Calculated properties

DFT (r2SCAN) gives an O atom (bonded to 3 In and 1 Ga; 3.50 Å from the defect) at an O vacancy (charge +2; the missing O was bonded to 2 In and 2 Zn; nearest metals Zn at 2.2 Å, Zn at 2.4 Å, In at 2.5 Å, In at 2.7 Å and Ga at 2.9 Å) in amorphous 2:1:1 indium-gallium-zinc oxide (remark: not checked against measurements; a learned potential made the glass; includes a lasting rearrangement of the glass; without the cell's charged background, about 0.2 eV higher per unit of positive charge; with the core hole its sign may differ) an O 1s binding energy shift in the initial-state approximation, relative to the O mean in the pristine film of -0.06 eV and an initial-state O 1s core-level binding energy shift relative to the same atom in the defect-free structure of 0.09 eV.

transition-state theory on optB88-vdW//r²SCAN+rVV10 gives MoO2Cl2 adsorbed on a full inhibitor layer of pyridine (bound by pyridine → pyridine*; 2.5 per nm²) on bare Ru(0001) (1.57 nm² cell) (remark: not checked against measurements; the inhibitors move aside, over an unknown barrier; with estimated vibrations) a kB T² d ln k_des/dT for molecular desorption at 400 °C of 1.81 eV, a log10[k_des,mol (s⁻¹)] at 250 °C of 0.0, a log10[k_des,mol (s⁻¹)] at 400 °C of 3.9 and a log10[k_des,mol (s⁻¹)] at 550 °C of 6.3.

r²SCAN+rVV10 gives wurtzite AlN with Mg on 33.3% of the cation sites and Ta on 16.7% of the cation sites (stress-free, one quasi-random Al24Mg16Ta8N48 cell, lowest unconstrained path found for polarization reversal in 48 formula units) (remark: not checked against measurements; the saddle is unconfirmed) a switching barrier Eb of 9.0 meV per formula unit.

ωB97M-V//ωB97X-D3(BJ) predicts that the gas-phase dissociation SnCpCl3 → SnCpCl2 + Cl (remark: not checked against measurements) has a BDE at 0 K of 3.65 eV.

binary-encounter-Bethe (BEB) theory on Hartree-Fock orbitals with an ωB97M-V threshold predicts that gaseous Zn(allyl)Cl (name: (allyl)chlorozinc) (remark: not checked against measurements) has a total electron-impact ionization cross section Q_ion(10 eV) of 0.163 Å², a total electron-impact ionization cross section Q_ion(12 eV) of 0.525 Å², a total electron-impact ionization cross section Q_ion(15 eV) of 1.98 Å², a total electron-impact ionization cross section Q_ion(20 eV) of 4.82 Å², a total electron-impact ionization cross section Q_ion(30 eV) of 8.86 Å² and a total electron-impact ionization cross section Q_ion(50 eV) of 12.3 Å².

B2GP-PLYP-D3(BJ)//ωB97X-D3(BJ) gives the gas-phase dissociative electron attachment e⁻ + EtPO3H2 → CH3CHP(O)(OH)2 + H⁻ (parent molecule: ethylphosphonic acid) (remark: not checked against measurements) a thermodynamic threshold energy at 0 K of 3.62 eV.

r²SCAN-D4//ωB97X-D3(BJ) gives the gas-phase dissociative electron attachment e⁻ + GeMe3(NHMe) → GeMe2(NHMe)⁻ + CH3 (remark: not checked against measurements) a thermodynamic threshold energy at 0 K of 1.85 eV.

PBE0-D3(BJ) predicts that gaseous GaMe2(OSiH3) has a Ga-C bond distance, center to ligand of 1.941 angstrom, a Ga-O bond distance, center to ligand of 1.798 angstrom, a partial charge on the central Ga from IAO population analysis of 1.06 e and an atoms-in-molecules (AIM) charge of the central Ga atom of 1.49 e.

harmonic transition-state theory on RPBE//rev-vdW-DF2 gives the splitting of surface-bound Si2H6 into 2 surface-bound SiH3 fragments on iridium(111) with a pre-existing silicon coverage of 7.8 atoms per nm² (surface cell area 1.03 nm²) (remark: the reactant is unbound in this method, so this means little) a log10(kf/s⁻¹) at 200 °C of 1.7, a log10(kf/s⁻¹) at 300 °C of 3.3 and a log10(kf/s⁻¹) at 400 °C of 4.4.

r²SCAN ΔSCF on r²SCAN+rVV10 geometries predicts that a surface Hf atom (bonded to 6 O, and to F of the adsorbate; 1.4 Å below the adsorbate-free surface's top heavy atom; one of 2 alike) beside reacted WF6 (split into F5W (on Hf and O) and F (on Hf)) on clean monoclinic HfO2(-111) surface (coverage 0.76 × 10¹⁴ cm⁻²) (remark: its lab check passed, but had no case like this; its calibration, in a metal, may not carry over; other products may be lower; less sure for a transition metal in a compound) has a Hf 4f7/2 BE (vs. E_vac of the adsorbate-free surface, one-point calibration to experiment) of 21.71 eV.

RPBE//r²SCAN+rVV10 predicts that the reaction CH3* → CH2* + H* (decomposition of an adsorbed fragment; the group's H moves to a surface Si atom that is two bonds from its site, and its C atom bonds to a surface Si atom that is bonded to its site) at the two atoms of one dimer (Si-CH3 and Si-H) on Si(001)-(2×1), bare except at the reaction site (2.36 nm² surface cell) (remark: not checked against measurements; a bare dimer is flat rather than buckled in some state; a state with two lone dangling bonds may have a lower, spin-polarized form) has a reaction energy of 0.70 eV.

ωB97M-V/C-PCM//B3LYP-D4 gives the aqueous cleavage of the Sn-N bond of Sn(OH)3-NHSn(OH)3 (a cluster model of the oxidised surface of a nitride of Sn) by HF (3 further explicit waters, etchant at 1 mol/L, a path on which the metal first binds the new group) (remark: this method missed its lab check; the metal has fewer neighbors than in many solids, so may react far more easily than its film; the metal may hold too few waters; ωB97M-V's barriers on metals are below measured ones; forms with a further bridge, which can be much lower, were left out) a maximum Gibbs energy rise from the reactants or any minimum to a later transition state at 25 °C of 53.7 kJ/mol and a log10 of the per-bond transition state theory rate in s⁻¹ at 25 °C in 1 M etchant of 3.4.